First-principles data

Compound; Space group; Case; Theory; Surface energy [J/m²]
Sr4AlRuO8; Cmmm; (101) surface, outermost layer Sr4AlRuO8, subsurface Sr4AlRuO8; r2SCAN; 1.26
Zr2RuAl3; P63/mmc; (10-10) surface, outermost layer Zr2Al, subsurface 2 Al; r2SCAN; 1.72
Mg7Sn; I4/mmm; (101) surface, ending in half a plane of Sn over Mg; r2SCAN; 0.81
barite-type BaSeO4; -; (210) surface, outermost layer O, subsurface O and 2 O; r2SCAN; 0.38
ScGe3; Cmcm; (131) surface, ending in 2 Ge over Ge; r2SCAN; 0.96
Zn2P2S6; C2/m; (010) surface, outermost layer ZnS2, subsurface P2S2; r2SCAN+rVV10; 0.37
NdAuAl; Pnma; (101) surface, outermost layer Nd, subsurface NdAu; r2SCAN; 0.97
LaYS3; P21/m; (100) surface, outermost layer S, subsurface Y (out of YS), S (out of YS) and LaS; r2SCAN; 0.74
BiSc3S6; P21/m; (001) surface, outermost layer Sc, subsurface S; r2SCAN; 0.68
BaCuTeF; P4/nmm; (101) surface, ending in Te over CuF; r2SCAN; 0.41
Sr4Hf3O10; I4/mmm; (001) surface, outermost layer O, subsurface Sr; r2SCAN; 0.92
Bi2SnTe4; R-3m; (10-17) surface, outermost layer a half layer of Bi2SnTe2, subsurface Te; r2SCAN+rVV10; 0.40